DFT results

AgAsSe2 (P4mm) by r2SCAN -> Drude plasma energy ħΩ_p 0.77 eV, RMS Fermi velocity 4.24 ×10⁵ m/s, resistivity–mean free path product (ρλ) 411 ×10⁻¹⁶ Ω m², ħω_p,min 0.26 eV, Drude plasma energy (maximum over directions) 0.92 eV, figure of merit ρλ along the optimal transport axis 289 ×10⁻¹⁶ Ω m²
Y3RhPt2In2Sn (Amm2) by r2SCAN -> Drude plasma energy ħΩ_p 3.57 eV, RMS Fermi velocity 3.96 ×10⁵ m/s, resistivity–mean free path product (ρλ) 17.5 ×10⁻¹⁶ Ω m², ħω_p,min 2.79 eV, Drude plasma energy (maximum over directions) 4.57 eV, figure of merit ρλ along the optimal transport axis 10.4 ×10⁻¹⁶ Ω m²
MgFeRhPd (F-43m) by r2SCAN -> Drude plasma energy ħΩ_p 4.75 eV, RMS Fermi velocity 4.35 ×10⁵ m/s, resistivity–mean free path product (ρλ) 13.1 ×10⁻¹⁶ Ω m², current spin polarization 53 %
ScRuIr2B (P4/mmm) by r2SCAN -> Drude plasma energy ħΩ_p 4.12 eV, RMS Fermi velocity 5.71 ×10⁵ m/s, resistivity–mean free path product (ρλ) 16.8 ×10⁻¹⁶ Ω m², ħω_p,min 3.78 eV, Drude plasma energy (maximum over directions) 4.71 eV, figure of merit ρλ along the optimal transport axis 13.3 ×10⁻¹⁶ Ω m²
Y2FeIrAl4 (Amm2) by r2SCAN -> Drude plasma energy ħΩ_p 2.88 eV, RMS Fermi velocity 3.14 ×10⁵ m/s, resistivity–mean free path product (ρλ) 19.9 ×10⁻¹⁶ Ω m², ħω_p,min 2.05 eV, Drude plasma energy (maximum over directions) 3.60 eV, figure of merit ρλ along the optimal transport axis 12.6 ×10⁻¹⁶ Ω m²
Hf4AgZn (P4/mmm) by r2SCAN -> Drude plasma energy ħΩ_p 3.18 eV, RMS Fermi velocity 3.92 ×10⁵ m/s, resistivity–mean free path product (ρλ) 20.7 ×10⁻¹⁶ Ω m², ħω_p,min 2.47 eV, Drude plasma energy (maximum over directions) 3.48 eV, figure of merit ρλ along the optimal transport axis 17.8 ×10⁻¹⁶ Ω m²
ScNi5In7 (Imm2) by r2SCAN -> Drude plasma energy ħΩ_p 2.79 eV, RMS Fermi velocity 3.00 ×10⁵ m/s, resistivity–mean free path product (ρλ) 21.4 ×10⁻¹⁶ Ω m², ħω_p,min 2.45 eV, Drude plasma energy (maximum over directions) 3.33 eV, figure of merit ρλ along the optimal transport axis 16.9 ×10⁻¹⁶ Ω m²
Pd5In2Bi (I4/mmm) by r2SCAN -> Drude plasma energy ħΩ_p 5.38 eV, RMS Fermi velocity 7.20 ×10⁵ m/s, resistivity–mean free path product (ρλ) 12.7 ×10⁻¹⁶ Ω m², ħω_p,min 4.30 eV, Drude plasma energy (maximum over directions) 5.84 eV, figure of merit ρλ along the optimal transport axis 11.1 ×10⁻¹⁶ Ω m²
PrB4 (P4/mbm) by r2SCAN -> Drude plasma energy ħΩ_p 2.85 eV, RMS Fermi velocity 6.05 ×10⁵ m/s, resistivity–mean free path product (ρλ) 39.0 ×10⁻¹⁶ Ω m², ħω_p,min 2.56 eV, Drude plasma energy (maximum over directions) 3.36 eV, figure of merit ρλ along the optimal transport axis 27.8 ×10⁻¹⁶ Ω m²
MoRhPd2 (P4mm) by r2SCAN -> Drude plasma energy ħΩ_p 6.56 eV, RMS Fermi velocity 5.48 ×10⁵ m/s, resistivity–mean free path product (ρλ) 6.56 ×10⁻¹⁶ Ω m², ħω_p,min 4.60 eV, Drude plasma energy (maximum over directions) 7.35 eV, figure of merit ρλ along the optimal transport axis 5.27 ×10⁻¹⁶ Ω m²
V6Mo5Al (Immm) by r2SCAN -> Drude plasma energy ħΩ_p 4.11 eV, RMS Fermi velocity 3.65 ×10⁵ m/s, resistivity–mean free path product (ρλ) 11.5 ×10⁻¹⁶ Ω m², ħω_p,min 3.84 eV, Drude plasma energy (maximum over directions) 4.26 eV, figure of merit ρλ along the optimal transport axis 10.3 ×10⁻¹⁶ Ω m²
ZrPt3Zn2 (P-3m1) by r2SCAN -> Drude plasma energy ħΩ_p 4.82 eV, RMS Fermi velocity 6.63 ×10⁵ m/s, resistivity–mean free path product (ρλ) 15.1 ×10⁻¹⁶ Ω m², ħω_p,min 3.29 eV, Drude plasma energy (maximum over directions) 5.43 eV, figure of merit ρλ along the optimal transport axis 12.2 ×10⁻¹⁶ Ω m²
Zn2Sn (Cmcm) by r2SCAN -> Drude plasma energy ħΩ_p 8.20 eV, RMS Fermi velocity 12.7 ×10⁵ m/s, resistivity–mean free path product (ρλ) 10.0 ×10⁻¹⁶ Ω m², ħω_p,min 7.66 eV, Drude plasma energy (maximum over directions) 8.98 eV, figure of merit ρλ along the optimal transport axis 9.04 ×10⁻¹⁶ Ω m²
CrRhSnO6 (P42nm) by r²SCAN+U -> Drude plasma energy ħΩ_p 0.41 eV, RMS Fermi velocity 1.49 ×10⁵ m/s, resistivity–mean free path product (ρλ) 459 ×10⁻¹⁶ Ω m², ħω_p,min 0.11 eV, Drude plasma energy (maximum over directions) 0.50 eV, figure of merit ρλ along the optimal transport axis 318 ×10⁻¹⁶ Ω m²
SrAm2Ti2O7 (I4/mmm) by r²SCAN+U -> Drude plasma energy ħΩ_p 0.44 eV, RMS Fermi velocity 0.91 ×10⁵ m/s, resistivity–mean free path product (ρλ) 257 ×10⁻¹⁶ Ω m², ħω_p,min 0.14 eV, Drude plasma energy (maximum over directions) 0.53 eV, figure of merit ρλ along the optimal transport axis 179 ×10⁻¹⁶ Ω m²
ordered Sr1.5Ca1.5Ru2O7 (P1) by r2SCAN -> Drude plasma energy ħΩ_p 1.70 eV, RMS Fermi velocity 2.93 ×10⁵ m/s, resistivity–mean free path product (ρλ) 55.6 ×10⁻¹⁶ Ω m², ħω_p,min 0.19 eV, Drude plasma energy (maximum over directions) 2.09 eV, figure of merit ρλ along the optimal transport axis 36.5 ×10⁻¹⁶ Ω m²
CuAu5 (C2/m) by r2SCAN -> Drude plasma energy ħΩ_p 8.18 eV, RMS Fermi velocity 12.4 ×10⁵ m/s, resistivity–mean free path product (ρλ) 9.36 ×10⁻¹⁶ Ω m², ħω_p,min 7.94 eV, Drude plasma energy (maximum over directions) 8.43 eV, figure of merit ρλ along the optimal transport axis 8.59 ×10⁻¹⁶ Ω m²
D03 Ni3Sb by r2SCAN -> Drude plasma energy ħΩ_p 6.44 eV, RMS Fermi velocity 5.74 ×10⁵ m/s, resistivity–mean free path product (ρλ) 6.83 ×10⁻¹⁶ Ω m²
La5Si3O (P63/mcm) by r2SCAN -> Drude plasma energy ħΩ_p 1.84 eV, RMS Fermi velocity 2.50 ×10⁵ m/s, resistivity–mean free path product (ρλ) 39.2 ×10⁻¹⁶ Ω m², ħω_p,min 1.57 eV, Drude plasma energy (maximum over directions) 1.96 eV, figure of merit ρλ along the optimal transport axis 35.9 ×10⁻¹⁶ Ω m²
GdCu2In (Fm-3m) by r2SCAN -> Drude plasma energy ħΩ_p 4.16 eV, RMS Fermi velocity 5.97 ×10⁵ m/s, resistivity–mean free path product (ρλ) 18.0 ×10⁻¹⁶ Ω m²
Nb3Al3C (Fd-3m) by r2SCAN -> Drude plasma energy ħΩ_p 2.55 eV, RMS Fermi velocity 3.14 ×10⁵ m/s, resistivity–mean free path product (ρλ) 24.9 ×10⁻¹⁶ Ω m²
Sr3Pd8Ag (R3m) by r2SCAN -> Drude plasma energy ħΩ_p 3.06 eV, RMS Fermi velocity 3.56 ×10⁵ m/s, resistivity–mean free path product (ρλ) 19.8 ×10⁻¹⁶ Ω m², ħω_p,min 2.71 eV, Drude plasma energy (maximum over directions) 3.22 eV, figure of merit ρλ along the optimal transport axis 18.5 ×10⁻¹⁶ Ω m²
ZrVAs (Pnma) by r2SCAN -> Drude plasma energy ħΩ_p 1.24 eV, RMS Fermi velocity 2.07 ×10⁵ m/s, resistivity–mean free path product (ρλ) 73.8 ×10⁻¹⁶ Ω m², ħω_p,min 1.12 eV, Drude plasma energy (maximum over directions) 1.42 eV, figure of merit ρλ along the optimal transport axis 61.4 ×10⁻¹⁶ Ω m²
Cu6ZnIn (Pmm2) by r2SCAN -> Drude plasma energy ħΩ_p 8.11 eV, RMS Fermi velocity 10.7 ×10⁵ m/s, resistivity–mean free path product (ρλ) 8.44 ×10⁻¹⁶ Ω m², ħω_p,min 7.46 eV, Drude plasma energy (maximum over directions) 9.02 eV, figure of merit ρλ along the optimal transport axis 7.00 ×10⁻¹⁶ Ω m²
Zr8Co2Pd (C2/m) by r2SCAN -> Drude plasma energy ħΩ_p 2.25 eV, RMS Fermi velocity 2.17 ×10⁵ m/s, resistivity–mean free path product (ρλ) 22.9 ×10⁻¹⁶ Ω m², ħω_p,min 2.06 eV, Drude plasma energy (maximum over directions) 2.55 eV, figure of merit ρλ along the optimal transport axis 18.7 ×10⁻¹⁶ Ω m²
Ag4Au4In (I4/mmm) by r2SCAN -> Drude plasma energy ħΩ_p 7.27 eV, RMS Fermi velocity 11.6 ×10⁵ m/s, resistivity–mean free path product (ρλ) 11.3 ×10⁻¹⁶ Ω m², ħω_p,min 7.19 eV, Drude plasma energy (maximum over directions) 7.43 eV, figure of merit ρλ along the optimal transport axis 10.4 ×10⁻¹⁶ Ω m²
BaMg3Ag2 (C2/m) by r2SCAN -> Drude plasma energy ħΩ_p 4.04 eV, RMS Fermi velocity 5.78 ×10⁵ m/s, resistivity–mean free path product (ρλ) 19.2 ×10⁻¹⁶ Ω m², ħω_p,min 2.69 eV, Drude plasma energy (maximum over directions) 4.91 eV, figure of merit ρλ along the optimal transport axis 13.3 ×10⁻¹⁶ Ω m²
BaSrZnGe (F-43m) by r2SCAN -> Drude plasma energy ħΩ_p 0.89 eV, RMS Fermi velocity 3.97 ×10⁵ m/s, resistivity–mean free path product (ρλ) 267 ×10⁻¹⁶ Ω m²
TlCd3O4 (Pmn21) by r2SCAN -> Drude plasma energy ħΩ_p 2.45 eV, RMS Fermi velocity 4.10 ×10⁵ m/s, resistivity–mean free path product (ρλ) 35.1 ×10⁻¹⁶ Ω m², ħω_p,min 2.13 eV, Drude plasma energy (maximum over directions) 2.77 eV, figure of merit ρλ along the optimal transport axis 30.6 ×10⁻¹⁶ Ω m²
EuPdP (P63/mmc) by r2SCAN -> Drude plasma energy ħΩ_p 3.73 eV, RMS Fermi velocity 2.85 ×10⁵ m/s, resistivity–mean free path product (ρλ) 14.7 ×10⁻¹⁶ Ω m², ħω_p,min 1.51 eV, Drude plasma energy (maximum over directions) 4.44 eV, figure of merit ρλ along the optimal transport axis 11.3 ×10⁻¹⁶ Ω m²
Sr2AuIn6 (P-3m1) by r2SCAN -> Drude plasma energy ħΩ_p 4.83 eV, RMS Fermi velocity 7.18 ×10⁵ m/s, resistivity–mean free path product (ρλ) 15.8 ×10⁻¹⁶ Ω m², ħω_p,min 4.51 eV, Drude plasma energy (maximum over directions) 4.98 eV, figure of merit ρλ along the optimal transport axis 15.0 ×10⁻¹⁶ Ω m²
Sc3Ag (Imma) by r2SCAN -> Drude plasma energy ħΩ_p 1.36 eV, RMS Fermi velocity 2.18 ×10⁵ m/s, resistivity–mean free path product (ρλ) 64.1 ×10⁻¹⁶ Ω m², ħω_p,min 1.23 eV, Drude plasma energy (maximum over directions) 1.58 eV, figure of merit ρλ along the optimal transport axis 46.6 ×10⁻¹⁶ Ω m²